DFT results

PBEsol gives a Si substitutional on B (site 3 of 3) in Al2B3P5 in Cm (site fraction 1/9) a ΔE_sub of 0.53 eV. WC predicts that Mn2GaAlSn2 in P4mm has an electronic DOS in a window of about ±0.4 eV centered on the Fermi energy of 0.614 states/eV per atom, a spin polarization around the Fermi energy of -13.94 % and a largest local magnetic moment (spin contribution) of 2.827 μ_B. PET-MAD-S 1.6 (machine-learned potential) predicts that a Si substitutional on C in Hf3CN2 in P-3m1 (site fraction 1/4) has a ΔE_sub of 3.90 eV. As measured, NbC (cubic, Fm-3m) has a formation enthalpy of -138.1 kJ/mol (298 K). PBE gives NbC in P63/mmc (remark: doubtful: it includes the strain energy of another functional's geometry) a formation energy of -0.51 eV/atom. PBEsol gives In4AlGa3Sb8 in I-4m2 a formation energy of -0.08 eV/atom. PBEsol+D3 gives an ultrathin sheet of Bi3SbTe6 in Cm (1 monolayer) an electron affinity χ of 4.27 eV. SevenNet-0 (machine-learned potential) gives VW3Si8 in Immm (remark: without LO-TO splitting) an ω_max(Γ) of 367 cm⁻¹. r2SCAN gives ZrTiSe4 in P2/m a N(E_F) of 0.101 states/eV per atom.